First-principles data

clean monoclinic ZrO₂(1̄11) surface, O atom (in CH3O; bonded to C, and to 2 Zr of the surface) of reacted SiMe3(OMe) (split into C3H9Si (on O) and CH3O (on Zr)), 0.75 nm⁻² coverage | r2SCAN ΔSCF on r2SCAN+rVV10 geometries (remark: not checked against measurements; other products may be lower) | core-level O 1s binding-energy shift (relative to O bonded to C and Si in gaseous SiMe3(OMe)): -1.61 eV | initial-state part of the O 1s shift (relative to O bonded to C and Si in gaseous SiMe3(OMe)): 0.43 eV | final-state (screening) part of the O 1s shift (relative to O bonded to C and Si in gaseous SiMe3(OMe)): -2.04 eV
amorphous mixed oxide of indium, gallium and zinc in the atomic proportions 2:1:3, O atom (neighbours Ga at 1.82 Å (which has 4 O), Zn at 1.95 Å (5 O), Zn at 2.06 Å (4 O), In at 2.14 Å (6 O)), undefected host, quenched structure no. 5 | r2SCAN ΔSCF (remark: not checked against measurements; a learned potential made the glass) | O 1s chemical shift in binding energy, referenced to the average of all O sites in the defect-free film: 0.26 eV
layer of (100)-oriented o-Hf₀.₅Zr₀.₅O₂ with an amorphous SiO₂ underlayer, O atom (bonded to 3 Si at 1.80 to 1.86 Å; 4.7 Å from the defect's centre; 4.7 Å into the amorphous SiO2 from the other interface) at an O vacancy (charge +2; 4.6 Å into the amorphous SiO2 from the interface) in a stack | r2SCAN ΔSCF on HSE06 geometries (remark: atoms' shifts narrowly missed their lab check; one small model of the interface; the alloy is an ordered stand-in; atoms move off their sites; not converged with the cell's size) | O 1s binding energy shift with respect to the same atom without the defect: 2.66 eV
amorphous HfO2 on amorphous SiO2, O atom (bonded to 1 H at 0.96 Å and 3 Hf at 2.21 to 2.62 Å; bonded to the added H; 1.7 Å into the amorphous HfO2 from the interface) at an O vacancy with added H (charge +3; 0.9 Å into the amorphous HfO2 from the interface) in a stack | PBEsol ΔSCF on HSE06 geometries (remark: atoms' shifts narrowly missed their lab check; one small model of the interface; includes a wider rearrangement of the stack; atoms move off their sites; the passivant doesn't stay bonded at the defect) | O 1s binding energy shift with respect to the same atom without the defect: 1.71 eV | O 1s ΔBE, initial-state part (with defect minus without, same atom): 0.95 eV | final-state term of ΔE_B(O 1s) relative to the same atom in the defect-free model: 0.76 eV
In-Zn-O in the amorphous phase (In:Zn at. ratio 1:3), O atom (of a hydroxyl; neighbours Zn at 2.04 Å (which has 5 O), Zn at 2.10 Å (4 O), Zn at 2.15 Å (4 O), In at 2.63 Å (4 O); H at 0.988 Å; 0.99 Å from the defect) at interstitial H (charge -1; as a hydroxyl; nearest metals Zn at 2.3 Å, Zn at 2.4 Å, Zn at 2.5 Å, Zn at 2.5 Å and Zn at 2.5 Å) | r2SCAN ΔSCF (remark: a learned potential made the glass; it may ionize in a larger cell; metals trap two of the electrons, and in HSE06 such forms are almost never as stable as charge +1; without the cell's charged background, about 0.2 eV higher per unit of positive charge) | O 1s chemical shift in binding energy, referenced to the average of all O sites in the defect-free film: 1.41 eV
amorphous mixed oxide of indium, gallium and zinc in the atomic proportions 2:3:1, O atom (of those within 4 Å) whose 1s level changes most at an O vacancy holding one H (charge +1) | HSE06 ΔSCF on r2SCAN geometries (remark: not checked against measurements; a learned potential made the glass; without the cell's charged background, about 0.2 eV higher per unit of positive charge; some sites include a lasting rearrangement of the glass) | O 1s BE shift vs. the defect-free film's O mean (average of 24 sites): 0.15 eV | O 1s BE shift vs. the defect-free film's O mean (lowest of 24 sites): -0.45 eV | O 1s core-level binding energy shift relative to the O average in the defect-free film (maximum over 24 sites): 0.89 eV | mean O 1s binding-energy shift of the 3 sites coordinated by 2 Ga and 1 Zn, referenced to the mean for O in the defect-free film: 0.24 eV | mean O 1s binding-energy shift of the 3 sites coordinated by 2 In and 1 Ga, referenced to the mean for O in the defect-free film: 0.08 eV | mean O 1s binding-energy shift of the 3 sites coordinated by 2 In and 2 Ga, referenced to the mean for O in the defect-free film: 0.04 eV
β-Ga2O3 (C2/m), Zr on Ga's site next to interstitial H, charge 0, on the Ga site with 6 O at 1.94 to 2.07 Å, atom: O with 3 Ga at 1.87 to 1.88 Å, 2.3 Å from the defect | r2SCAN ΔSCF (remark: such values missed their lab check) | oxygen 1s core-electron binding energy minus its value at the same site in the defect-free lattice: -0.44 eV | O 1s core-level binding energy shift relative to the average over O sites in the perfect crystal: -0.32 eV | O 1s initial-state CLS vs. the equivalent site in defect-free bulk: -0.28 eV | ΔE_B(O 1s) due to final-state effects (vs. the same site in the pristine host): -0.16 eV
MgO (Fm3̄m, No. 225), Li incorporated on the Mg sublattice paired with Al incorporated on the Mg sublattice, charge 0, atom: O with 1 Al at 1.93 Å, 4 Mg at 2.06 to 2.22 Å and 1 Li at 2.18 Å, 1.9 Å from the defect | HSE06 ΔSCF on r2SCAN geometries (remark: such values missed their lab check) | O 1s XPS chemical shift relative to the defect-free host: 0.08 eV
amorphous HfO2 on amorphous InGaZnO4, O atom (bonded to 2 Ga at 1.84 to 1.88 Å and 1 In at 2.07 Å; 4.5 Å from the defect's centre; 4.3 Å into the amorphous InGaZnO4 from the other interface) at an O vacancy (charge +2; 6.5 Å into the amorphous InGaZnO4 from the interface) in a stack | HSE06 ΔSCF (remark: atoms' shifts narrowly missed their lab check; one small model of the interface) | core-level shift (CLS) of O 1s from its mean binding energy inside the pristine (defect-free) amorphous InGaZnO₄: 0.57 eV
amorphous Al2O3 on β-Ga2O3(-201), O atom (bonded to 1 H at 0.96 Å and 3 Ga at 1.95 to 2.22 Å; bonded to the added H; 3.2 Å into the β-Ga2O3 from the interface) at interstitial H (charge +1; 4.0 Å into the β-Ga2O3 from the interface) in a stack | r2SCAN ΔSCF on HSE06 geometries (remark: atoms' shifts narrowly missed their lab check; one small model of the interface; the glass has partly ordered) | O 1s binding energy shift with respect to the same atom without the defect: 2.61 eV
monoclinic HfO₂, H in an interstitial position paired with Ca incorporated on the Hf sublattice, charge -1, atom: O with 3 Hf at 2.09 to 2.20 Å and 1 Ca at 2.29 Å, 2.3 Å from the defect | r2SCAN ΔSCF (remark: such values missed their lab check) | oxygen 1s core-electron binding energy minus its value at the same site in the defect-free lattice: -0.65 eV | O 1s core-level binding energy shift relative to the average over O sites in the perfect crystal: -0.41 eV | O 1s initial-state CLS vs. the equivalent site in defect-free bulk: -0.67 eV | ΔE_B(O 1s) due to final-state effects (vs. the same site in the pristine host): 0.02 eV
amorphous mixed oxide of indium, gallium and zinc in the atomic proportions 1:3:6, O atom (neighbours Zn at 1.88 Å (which has 4 O), Zn at 1.89 Å (4 O), Zn at 1.92 Å (3 O), Zn at 2.37 Å (4 O); 2.66 Å from the defect) at interstitial H (charge -1; as H on metal; nearest metals Zn at 1.7 Å, Zn at 1.7 Å, Zn at 3.1 Å, Zn at 3.1 Å and Zn at 3.3 Å) | HSE06 ΔSCF on r2SCAN geometries (remark: not checked against measurements; a learned potential made the glass; usually not the lowest form at this charge; without the cell's charged background, about 0.2 eV higher per unit of positive charge) | O 1s chemical shift in binding energy, referenced to the average of all O sites in the defect-free film: -0.99 eV
zinc-blende SiGe (F-43m), Sb on Si's site next to interstitial O, an ordered alloy, charge -1, atom: O with 2 Si at 1.75 to 1.76 Å, part of the defect | PBEsol ΔSCF on r2SCAN geometries (remark: such values missed their lab check; one k-point can split like atoms by about 0.3 eV) | O 1s core-level binding energy shift relative to interstitial O in charge state 0: -0.85 eV
α-Al2O3 (R-3c), C on Al's site next to Ca on Al's site, charge -2, atom: O with 1 C at 1.32 Å, 2 Al at 1.94 to 2.11 Å and 1 Ca at 2.14 Å, 1.3 Å from the defect | PBEsol ΔSCF on r2SCAN geometries (remark: such values missed their lab check) | O 1s XPS chemical shift relative to the defect-free host: 0.68 eV
InGaZnO₄ (amorphous, quench rate = 3 K/ps), O atom (neighbours Ga at 1.85 Å (which has 4 O), Zn at 1.90 Å (3 O), In at 2.15 Å (5 O); 2.75 Å from the defect) at an O vacancy holding one H (charge +1; as H on metal; the missing O was bonded to 1 In, 1 Ga and 1 Zn; nearest metals Ga at 1.9 Å, Zn at 1.9 Å, In at 2.2 Å, Ga at 3.5 Å and Ga at 3.5 Å) | LAK ΔSCF on r2SCAN geometries (remark: not checked against measurements; a learned potential made the glass; without the cell's charged background, about 0.2 eV higher per unit of positive charge) | O 1s chemical shift in binding energy, referenced to the average of all O sites in the defect-free film: 0.38 eV
α-cristobalite SiO2(101) with 4.9 single silanols per nm², O atom (in H2IO3Si; bonded to 2 O) of the adsorbed product of the step O-SiH2I* + O3 → O-SiHI(OOOH)* (earlier: SiH2I2 binds at O-H and loses I as HI), coverage 0.61 per nm² | PBEsol ΔSCF on r2SCAN+rVV10 geometries (remark: not checked against measurements; the product may have lower forms; less sure, as electrons probably drifted into a level that the hole pulls down) | O 1s core-level shift relative to O bonded to 2 O in gas-phase O₃: -6.05 eV
In-Ga-O in the amorphous phase (In:Ga at. ratio 2:1), O atom (neighbours Ga at 1.88 Å (which has 4 O), In at 2.10 Å (5 O), In at 2.12 Å (5 O); 3.07 Å from the defect) at an O vacancy holding one H (charge -1; as H on metal; the missing O was bonded to 2 In and 1 Ga; nearest metals Ga at 1.9 Å, In at 2.2 Å, In at 2.3 Å, In at 3.0 Å and In at 3.6 Å) | r2SCAN ΔSCF (remark: not checked against measurements; a learned potential made the glass; it may ionize in a larger cell; metals trap two of the electrons, and in HSE06 such forms are almost never as stable as charge +1; includes a lasting rearrangement of the glass; without the cell's charged background, about 0.2 eV higher per unit of positive charge) | O 1s chemical shift in binding energy, referenced to the average of all O sites in the defect-free film: 0.00 eV
SiO₂ on (111) silicon, O atom (bonded to 2 Si at 1.62 to 1.65 Å with an angle of 137°; 3.8 Å from the defect's centre; 0.5 Å into the amorphous SiO2 from the interface) at a Si dangling bond (backed by three Si, a centre of the Pb family) (charge +1; 1.5 Å into the Si from the interface) in a stack | r2SCAN ΔSCF on HSE06 geometries (remark: atoms' shifts narrowly missed their lab check; one small model of the interface; a final state kept from drawing electrons into an empty level) | core-level shift (CLS) of O 1s from its mean binding energy inside the pristine (defect-free) amorphous SiO₂: -0.77 eV
bare Cu(100) surface, O atom (in OH; bonded to H, and to 4 Cu of the surface) of the adsorbed product of the step H2O → OH* + H* (H2O dissociates at a bond to H), 0.99 nm⁻² coverage | r2SCAN ΔSCF on r2SCAN+rVV10 geometries (remark: not checked against measurements; the product may have lower forms) | shift in O 1s core ionisation energy (binding energy plus adsorbate-free surface work function) relative to oxygen attached to 2 H in H₂O gas: -3.91 eV | oxygen 1s chemical shift (initial-state part, relative to oxygen bonded to 2 H in H₂O vapour, after adding the work function of the surface without adsorbates): 1.22 eV | final-state (FS) term of the O 1s CLS (ref. O bound to 2 H in H₂O gas, adsorbate-free surface WF added): -5.13 eV
hydroxylated wurtzite ZnO(0001), with 5.6 bridging OH per nm², O atom (in C5H14NOSn; bonded to H and Sn, and to Zn of the surface; donating an H bond to O) of the adsorbed product of the step O-Sn(iPr)(NMe2)2* + H2O → O-Sn(iPr)(NMe2)(OH)* + HNMe2 (earlier: Sn(iPr)(NMe2)3 binds at O-H and loses NMe2 as HNMe2), coverage 0.92 per nm² | PBEsol ΔSCF on r2SCAN+rVV10 geometries (remark: not checked against measurements; the slab has an unscreened polarization field; the product may have lower forms) | oxygen 1s core-electron binding energy shift (ΔCEBE) from O bonded to 2 H in gaseous H₂O: -5.37 eV
a-HfO₂/a-In₃GaZn₂O₈ stack, O atom (bonded to 1 H at 0.96 Å, 1 Zn at 2.14 Å and 2 Hf at 2.15 to 2.76 Å; bonded to the added H; 1.0 Å into the amorphous HfO2 from the interface) at interstitial H (charge +1; 0.2 Å into the amorphous HfO2 from the interface) in a stack | r2SCAN ΔSCF on HSE06 geometries (remark: atoms' shifts narrowly missed their lab check; one small model of the interface) | core-level shift (CLS) of O 1s from its mean binding energy inside the pristine (defect-free) amorphous HfO₂: 1.91 eV
a-Al₂O₃/a-InGa₃Zn₂O₈ stack, O atom (bonded to 1 Ga at 1.95 Å, 1 W at 1.96 Å and 1 Zn at 2.00 Å; bonded to the added W; 1.6 Å into the amorphous InGa3Zn2O8 from the interface) at W on Ga's site with added H (charge +4; 2.5 Å into the amorphous InGa3Zn2O8 from the interface) in a stack | HSE06 ΔSCF (remark: atoms' shifts narrowly missed their lab check; one small model of the interface; includes a wider rearrangement of the stack; an unsure alignment; a lower structure may be missing) | O 1s binding energy shift with respect to the same atom without the defect: 1.15 eV
Mo(110)–monoclinic HfO₂(010)–Mo(110) junction with O added at an areal density of 5.6 nm⁻², O atom (bonded to 3 Hf at 2.04 to 2.13 Å; 2.6 Å from the defect's centre; 3.8 Å into the monoclinic HfO2(010) from the electrode's outer plane) at interstitial H (1.6 Å into the monoclinic HfO2(010) from the electrode's outer plane) in a stack | LAK ΔSCF on r2SCAN geometries (remark: atoms' shifts narrowly missed their lab check; one small model of the interface; the shift's zero is unsure by a few tenths of an eV) | O 1s binding energy shift referenced to the average in defect-free monoclinic HfO₂(010) at 3–5.5 Å from the metal: -0.43 eV
amorphous Ga-Zn oxide (Ga:Zn = 5:1), O atom (neighbours Ga at 1.85 Å (which has 4 O), Ga at 1.91 Å (5 O), Ga at 2.00 Å (5 O)), defect-free, quenched sample 4 | r2SCAN ΔSCF (remark: not checked against measurements; a learned potential made the glass) | O 1s chemical shift in binding energy, referenced to the average of all O sites in the defect-free film: -0.23 eV
amorphous mixed oxide of indium, gallium and zinc in the atomic proportions 1:4:1, O atom (of a hydroxyl; neighbours Zn at 1.91 Å (which has 4 O), In at 2.18 Å (6 O); H at 0.973 Å; 0.97 Å from the defect) at interstitial H (charge +1; as a hydroxyl; nearest metals Zn at 2.4 Å, Ga at 2.6 Å, In at 2.7 Å, Ga at 2.9 Å and Ga at 3.3 Å) | HSE06 ΔSCF on r2SCAN geometries (remark: a learned potential made the glass; without the cell's charged background, about 0.2 eV higher per unit of positive charge) | O 1s chemical shift in binding energy, referenced to the average of all O sites in the defect-free film: 0.76 eV
amorphous mixed oxide of indium, gallium and zinc in the atomic proportions 10:1:1, O atom (neighbours In at 2.05 Å (which has 5 O), In at 2.09 Å (5 O), In at 2.18 Å (5 O); 2.56 Å from the defect) at an O vacancy holding one H (charge +1; as H on metal; the missing O was bonded to 3 In and 1 Ga; nearest metals Ga at 1.8 Å, In at 2.2 Å, In at 2.5 Å, In at 2.8 Å and In at 3.6 Å) | LAK ΔSCF on r2SCAN geometries (remark: not checked against measurements; a learned potential made the glass; the structure isn't a minimum in HSE06; without the cell's charged background, about 0.2 eV higher per unit of positive charge) | O 1s chemical shift in binding energy, referenced to the average of all O sites in the defect-free film: 0.07 eV
Ga-Zn-O in the amorphous phase (Ga:Zn at. ratio 1:5), O atom (neighbours Zn at 1.92 Å (which has 4 O), Zn at 1.96 Å (4 O), Zn at 1.96 Å (4 O), Zn at 2.00 Å (4 O)), undefected host, quenched structure no. 7 | r2SCAN ΔSCF (remark: not checked against measurements; a learned potential made the glass) | O 1s chemical shift in binding energy, referenced to the average of all O sites in the defect-free film: 0.12 eV
simulation model 2 of a non-crystalline SiO₂ layer over non-crystalline InGaZnO₄, O atom (bonded to 2 Si at 1.61 to 1.62 Å with an angle of 138°; 3.1 Å from the defect's centre; 2.3 Å into the amorphous SiO2 from the interface) at an O vacancy with added F (charge +1; 0.5 Å into the amorphous SiO2 from the interface) in a stack | PBEsol ΔSCF on HSE06 geometries (remark: atoms' shifts narrowly missed their lab check; one small model of the interface; includes a wider rearrangement of the stack; includes this model's interface dipole) | core-level shift (CLS) of O 1s from its mean binding energy inside the pristine (defect-free) amorphous InGaZnO₄: 2.21 eV | O 1s initial-state shift with respect to the average binding energy in the interior of the amorphous InGaZnO₄ without the defect: 0.46 eV | screening contribution to the O 1s binding-energy shift with respect to the average inside the a-InGaZnO₄ without the defect: 1.75 eV
amorphous mixed oxide of indium, gallium and zinc in the atomic proportions 4:1:1, random atom, undefected | LAK ΔSCF on r2SCAN geometries (remark: not checked against measurements; a learned potential made the glass) | mean O 1s binding-energy shift of the 3 sites coordinated by 2 In and 2 Zn, referenced to the mean for O in the defect-free film: 0.07 eV | mean shift in O 1s core-electron binding energy (ΔCEBE) across the 6 sites whose first coordination shell is 3 In, measured from the O average in the defect-free film: -0.38 eV | mean O 1s binding-energy shift of the 4 sites coordinated by 3 In and 1 Ga, referenced to the mean for O in the defect-free film: 0.38 eV | mean O 1s binding-energy shift of the 12 sites coordinated by 3 In and 1 Zn, referenced to the mean for O in the defect-free film: -0.13 eV | mean shift in O 1s core-electron binding energy (ΔCEBE) across the 8 sites whose first coordination shell is 4 In, measured from the O average in the defect-free film: -0.10 eV | mean shift in O 1s core-electron binding energy (ΔCEBE) across the 3 sites whose first coordination shell is 1 In, 1 Ga and 1 Zn, measured from the O average in the defect-free film: 0.40 eV
amorphous In-Ga-Zn oxide (In:Ga:Zn = 2:1:1), hydroxyl's O at interstitial H (charge +1) | LAK ΔSCF on r2SCAN geometries (remark: a learned potential made the glass; without the cell's charged background, about 0.2 eV higher per unit of positive charge; some sites aren't minima in HSE06; some sites include a lasting rearrangement of the glass) | O 1s BE shift vs. the defect-free film's O mean (average of 33 sites): 1.74 eV | O 1s BE shift vs. the defect-free film's O mean (lowest of 33 sites): 0.87 eV | O 1s core-level binding energy shift relative to the O average in the defect-free film (maximum over 33 sites): 2.44 eV | mean O 1s binding-energy shift of the 7 sites coordinated by 2 In and 1 Zn, referenced to the mean for O in the defect-free film: 1.63 eV | mean shift in O 1s core-electron binding energy (ΔCEBE) across the 8 sites whose first coordination shell is 3 In, measured from the O average in the defect-free film: 1.85 eV
amorphous mixed oxide of indium, gallium and zinc in the atomic proportions 1:1:2, O atom (neighbours Zn at 1.93 Å (which has 4 O), Zn at 1.96 Å (4 O), In at 2.03 Å (5 O); 3.91 Å from the defect) at an O vacancy holding one H (charge +1; as H on metal; the missing O was bonded to 1 In and 2 Zn; nearest metals Zn at 1.9 Å, Zn at 1.9 Å, In at 2.8 Å, Ga at 3.2 Å and Ga at 3.4 Å) | LAK ΔSCF on r2SCAN geometries (remark: not checked against measurements; a learned potential made the glass; without the cell's charged background, about 0.2 eV higher per unit of positive charge) | O 1s chemical shift in binding energy, referenced to the average of all O sites in the defect-free film: -0.20 eV
amorphous Al₂O₃/monolayer WSe₂ stack, O atom (bonded to 2 Al at 1.71 to 1.75 Å with an angle of 132°; 0.0 Å from the defect's centre; 1.3 Å into the amorphous Al2O3 from the interface) at an O dangling bond (backed by two Al) (charge -1; 1.3 Å into the amorphous Al2O3 from the interface) in a stack | r2SCAN ΔSCF on HSE06+D3(BJ) geometries (remark: atoms' shifts narrowly missed their lab check; one small model of the interface) | core-level shift (CLS) of O 1s from its mean binding energy inside the pristine (defect-free) amorphous Al₂O₃: -2.27 eV